Simulation summary

LDA gives CrO$_2$Sn [P6$_3$/mmc] (remark: doubtful: it includes the strain energy of another functional's geometry) a ΔH$_f$ of -1.7 eV per atom.

MACE-MPA-0 (machine-learned potential) predicts that Ba$_4$BiBrSTe [I-4m2] has a ΔH$_f$ of -1.7 eV per atom.

LDA gives Mo$_3$NbSe$_8$ [P-6m2] (remark: doubtful: it includes the strain energy of another functional's geometry) a ΔH$_f$ of -0.8 eV per atom.

LAK predicts that CoIn [Pm-3m] has a ΔH$_f$ of 0.3 eV per atom.

PET-OMAD-S (machine-learned potential) predicts that AgIn3As2Se2 [P-4m2] has a ΔH$_f$ of -0.3 eV per atom.

HSE06 gives As$_3$BGa$_3$N [Amm2] a ΔH$_f$ of -0.2 eV per atom.

WC gives GeSi$_5$Sn$_2$ [P3m1] (remark: doubtful: it includes the strain energy of another functional's geometry) a ΔH$_f$ of 0.1 eV per atom.

optB88-vdW gives SSc$_2$ [P6$_3$mc] (remark: doubtful: it includes the strain energy of another functional's geometry) a ΔH$_f$ of -1.4 eV per atom.

r2SCAN+rVV10 gives Pt$_2$SbTi$_2$Tl [I-42d] (remark: doubtful: it includes the strain energy of another functional's geometry) a ΔH$_f$ of -0.7 eV per atom.

PBEsol predicts that Ti6Nb2PdPt3 [I4mm] has a ΔH$_f$ of -0.6 eV per atom.

PET-MAD-S 1.6 (machine-learned potential) gives Ba$_4$Se$_3$Te [I4/mmm] a ΔH$_f$ of -2.3 eV per atom.

GAM gives PtS$_8$Sn$_3$ [R-3m] a ΔH$_f$ of -0.2 eV per atom.

PBEsol gives CdS$_5$Sr$_4$ [I4/mmm] a ΔH$_f$ of -1.8 eV per atom.

optB88-vdW predicts that MoTaSnSe6 [P3m1] has a ΔH$_f$ of -0.4 eV per atom.

r2SCAN gives BiCdCl$_6$K [P312] a ΔH$_f$ of -1.5 eV per atom.

MS1 gives LaPdSn [P-62m] (remark: doubtful: it includes the strain energy of another functional's geometry) a ΔH$_f$ of -1.0 eV per atom.

MS-PBEl predicts that F$_6$MgW [Fm-3m] has a ΔH$_f$ of -2.5 eV per atom.

LDA predicts that Ba$_4$HIN$_2$ [R-3m] has a ΔH$_f$ of -1.1 eV per atom.

r2SCAN predicts that O$_7$TaTi$_3$ [C222$_1$] (remark: doubtful) has a ΔH$_f$ of -3.0 eV per atom.

MACE-MPA-0 (machine-learned potential) gives silver aluminum selenide [P4$_2$/m] a ΔH$_f$ of -0.6 eV per atom.

WC gives ZnSc3Ru2 [P4/mmm] a ΔH$_f$ of -0.6 eV per atom.

r2SCAN gives Au$_2$MgScY [I-4m2] a ΔH$_f$ of -0.7 eV per atom.

PBEsol gives C$_3$Ca$_2$ [C2/m] a ΔH$_f$ of -0.2 eV per atom.

optB88-vdW predicts that Ba$_2$STe$_3$ [P1] has a ΔH$_f$ of -1.3 eV per atom.

rSCAN gives Pt$_3$S$_2$ [R32] (remark: doubtful: it includes the strain energy of another functional's geometry) a ΔH$_f$ of -0.1 eV per atom.

PBEsol predicts that HfCuGaAl [Pmmm] has a ΔH$_f$ of -0.4 eV per atom.

rVV10 gives ScYZr [I4mm] (remark: doubtful: it includes the strain energy of another functional's geometry) a ΔH$_f$ of 0.1 eV per atom.

r2SCAN gives Mn5Ru [Cmmm] (remark: doubtful: it relaxed to a cell whose proportions differ from the given one's by over 8%) a ΔH$_f$ of 0.0 eV per atom.

RPA@r2SCAN predicts that chromium diarsenide [P-6m2] has a ΔH$_f$ of -0.1 eV per atom.

MS0 predicts that BaCaAuAg [F-43m] has a ΔH$_f$ of -0.5 eV per atom.

r2SCAN predicts that AlBaInPd [R3m] has a ΔH$_f$ of -0.6 eV per atom.

r2SCAN+SOC predicts that Ti3TaZn2 [P-3m1] has a ΔH$_f$ of -0.1 eV per atom.